We ran PBEsol + Landauer transport on the Σ7(321)[1̄11] symmetric tilt GB of CsCl-type RuAl with W replacing Ru (GB solute coverage = 1.0 atoms nm⁻²) (remark: the same calculation in r2SCAN missed its lab check on pure metals' clean boundaries; may not be converged) and found that its solute-induced increase in specific grain boundary resistance is 0 fΩ m², its AR is 1.07 fΩ m², its electron reflection coefficient R (mean) is 59.3 % and its Landauer conductance per unit area is 0.5563 ×10¹⁵ S/m².
We ran r2SCAN + Landauer transport on the Mg-doped Σ3 (112)[11̄0] symmetric tilt grain boundary of fcc Rh (sitting substitutionally on Rh positions, solute excess counted as 5.65 solute atoms per nm²) (remark: this method missed its lab check on pure metals' clean boundaries; the solute changed the boundary's structure; may not be converged) and found that its solute-induced increase in specific grain boundary resistance is 0.243 fΩ m², its AR is 0.610 fΩ m², its electron reflection coefficient R (mean) is 58.5 % and its Landauer conductance per unit area is 0.9594 ×10¹⁵ S/m².
When Al at the Σ17 (530)[001] symmetric tilt grain boundary in bcc Mo (substituting for Mo, 3.46 solute atoms per nm²) is calculated with r2SCAN + Landauer transport (remark: this method missed its lab check on pure metals' clean boundaries; may not be converged), the solute-induced increase in specific grain boundary resistance is 0.256 fΩ m², the AR is 1.12 fΩ m², the electron reflection coefficient R (mean) is 57.2 % and the Landauer conductance per unit area is 0.5127 ×10¹⁵ S/m².
When the Ru-doped Σ9 (221)[11̄0] symmetric tilt grain boundary in fcc Ir (sitting substitutionally on Ir positions, solute excess counted as 2.25 solute atoms per nm²) is calculated with r2SCAN + Landauer transport (remark: this method missed its lab check on pure metals' clean boundaries; may not be converged), the solute-induced increase in specific grain boundary resistance is 0.020 fΩ m², the AR is 0.654 fΩ m², the electron reflection coefficient R (mean) is 56.2 % and the Landauer conductance per unit area is 0.8588 ×10¹⁵ S/m².
We ran PBEsol+SOC + Landauer transport on Cl solute at a symmetric Σ11 (113)/[11̄0] tilt boundary in BCC W (interstitial impurity, 3.0 impurity atoms per nm²) (remark: the same calculation in r2SCAN missed its lab check on pure metals' clean boundaries; the solute changed the boundary's structure; the functionals differ widely on the added resistance; may not be converged) and found that its solute-induced increase in specific grain boundary resistance is 0.38 fΩ m², its AR is 1.91 fΩ m², its electron reflection coefficient R (mean) is 60.4 % and its Landauer conductance per unit area is 0.3165 ×10¹⁵ S/m².
We ran PBEsol + Landauer transport on interstitial C at the Σ5 (310)[001] symmetric tilt grain boundary in θ-CuAl2 (GB solute coverage = 2.2 atoms nm⁻²) (remark: the same calculation in r2SCAN missed its lab check on pure metals' clean boundaries; may include another fault beside the boundary; may not be converged) and found that its solute-induced increase in specific grain boundary resistance is 0.384 fΩ m², its AR is 0.831 fΩ m², its electron reflection coefficient R (mean) is 44.3 % and its Landauer conductance per unit area is 0.5328 ×10¹⁵ S/m².
When W-for-Si substitution at the (131) twin boundary of C54-TiSi₂ (coverage of 2.74 solute atoms per nm², with c the longest axis and a the shortest) is calculated with r2SCAN + Landauer transport (remark: this method missed its lab check on pure metals' clean boundaries; may not be converged), the solute-induced increase in specific grain boundary resistance is 0.35 fΩ m², the AR is 2.29 fΩ m², the electron reflection coefficient R (mean) is 58.8 % and the Landauer conductance per unit area is 0.2568 ×10¹⁵ S/m².
We ran r2SCAN + Landauer transport on Ni in the core of the Σ13 (510)[001] STGB in FCC Cu (sitting substitutionally on Cu positions, solute excess counted as 3.07 solute atoms per nm²) (remark: this method missed its lab check on pure metals' clean boundaries; the solute hardly binds there; the solute's site lies off the boundary plane; may not be converged) and found that its solute-induced increase in specific grain boundary resistance is 0.058 fΩ m², its AR is 0.170 fΩ m², its electron reflection coefficient R (mean) is 16.1 % and its Landauer conductance per unit area is 0.9477 ×10¹⁵ S/m².
When Cu at the Σ3 (111)[1-10] symmetric tilt grain boundary (coherent twin) in fcc Al (substituting for Al, 7.24 solute atoms per nm²) is calculated with r2SCAN + Landauer transport (remark: this method missed its lab check on pure metals' clean boundaries; the solute hardly binds there; the solute's site lies off the boundary plane; may not be converged), the solute-induced increase in specific grain boundary resistance is 0.095 fΩ m², the AR is 0.231 fΩ m², the electron reflection coefficient R (mean) is 24.3 % and the Landauer conductance per unit area is 1.056 ×10¹⁵ S/m².
We ran PBEsol + Landauer transport on Mo substituting for Co at the Σ5 (310)[001] symmetric tilt grain boundary in fluorite CoSi2 (1.12 solute atoms per nm²) (remark: the same calculation in r2SCAN missed its lab check on pure metals' clean boundaries; a lower structure may exist; a lower, rearranged form isn't counted; may not be converged) and found that its solute-induced increase in specific grain boundary resistance is 0.21 fΩ m², its AR is 2.44 fΩ m², its electron reflection coefficient R (mean) is 66.3 % and its Landauer conductance per unit area is 0.2722 ×10¹⁵ S/m².
When the Σ7(321)[1̄11] symmetric tilt GB of CsCl-type NiAl with Ru replacing Ni (GB solute coverage = 3.26 atoms nm⁻²) is calculated with PBEsol + Landauer transport (remark: the same calculation in r2SCAN missed its lab check on pure metals' clean boundaries; may not be converged), the solute-induced increase in specific grain boundary resistance is 0.214 fΩ m², the AR is 0.923 fΩ m², the electron reflection coefficient R (mean) is 49.2 % and the Landauer conductance per unit area is 0.5331 ×10¹⁵ S/m².
When the MnP-type NiSi (101) twin boundary with Mn in place of Si (GB solute coverage = 1.98 atoms nm⁻²) is calculated with LDA + Landauer transport (remark: the same calculation in r2SCAN missed its lab check on pure metals' clean boundaries; a lower structure may exist; what a magnetic solute adds depends strongly on the functional; may not be converged), the solute-induced increase in specific grain boundary resistance is 0.72 fΩ m², the AR is 2.30 fΩ m², the electron reflection coefficient R (mean) is 59.4 % and the Landauer conductance per unit area is 0.2582 ×10¹⁵ S/m².
We ran PBEsol + Landauer transport on Ru on the Al site at the Σ5 (310)[001] symmetric tilt grain boundary of L1_2 Al₃Sc (GB solute coverage = 1.89 atoms nm⁻²) (remark: the same calculation in r2SCAN missed its lab check on pure metals' clean boundaries; may not be converged) and found that its solute-induced increase in specific grain boundary resistance is -0.11 fΩ m², its AR is 1.65 fΩ m², its electron reflection coefficient R (mean) is 48.9 % and its Landauer conductance per unit area is 0.2969 ×10¹⁵ S/m².
We ran PBEsol + Landauer transport on Ag at the (11-21)[1-100] symmetric tilt grain boundary in hcp Ru (substituting for Ru, 1.19 solute atoms per nm²) (remark: the same calculation in r2SCAN missed its lab check on pure metals' clean boundaries; may not be converged) and found that its solute-induced increase in specific grain boundary resistance is 0.080 fΩ m², its AR is 0.478 fΩ m², its electron reflection coefficient R (mean) is 42.7 % and its Landauer conductance per unit area is 0.8939 ×10¹⁵ S/m².